TASK run on O vacancy near the amorphous Al2O3/β-Ga2O3(-201) interface, 0.7 Å into the amorphous Al2O3 from interface 2, at a site bonded to 2 Al + 2 Ga (remark: one site in one model; a lower structure may be missing; the same calculation in HSE06 missed its lab check) finished: (+2/0) trap energy level above the β-Ga2O3 valence band (E_T − E_V) = 3.20 eV